Calculated properties

At the PBEsol on HSE06 geometries level, the Al-N pair (AlY–NO) in cubic Y2O3 (charge 0, spin 1/2, on the Y site with 6 O at a mean 2.28 Å, about C1 symmetry, nucleus: Y with 5 O at 2.17 to 2.36 Å and 1 N at 2.56 Å, 2.56 Å from the atom with the most spin) (remark: the isotropic part lacks core polarization) shows a ⁸⁹Y Fermi contact coupling a_iso of -7.55 MHz and an anisotropic ⁸⁹Y hyperfine parameter b (A∥ = a + 2b) of -3.52 MHz.